DFT results

| compound | system | method | remark | in-plane stress along the cell's 4.97 Å edge (of the equally strained bulk crystal, positive if tensile) [GPa] | in-plane stress perpendicular to the cell's 4.97 Å edge (of the equally strained bulk crystal, positive if tensile) [GPa] | in-plane shear stress magnitude along the cell's 4.97 Å edge (of the equally strained bulk crystal) [GPa] |
|---|---|---|---|---|---|---|
| a free-standing (112) film of 8 cation layers cut from tetragonal (P42/nmc) HfO2 | indexed on a 3.6 × 3.6 × 5.2 Å cell, at -1.5% biaxial strain, bare | r²SCAN+rVV10 | not checked against measurements | -8.02 | -2.49 | 0.04 |